[r2SCAN+rVV10, harmonic] RbTaOF4 [C2/m]: lowest optical phonon at Γ (negative if imaginary) by r2SCAN = -74 cm⁻¹, highest phonon at Γ without the LO shift by r2SCAN = 633 cm⁻¹, lowest phonon among the waves that double the cell (negative if imaginary) by r2SCAN = -65 cm⁻¹, most imaginary phonon (negative, or 0 if there is none) by r2SCAN = -74 cm⁻¹, top of the phonon spectrum by r2SCAN = 938 cm⁻¹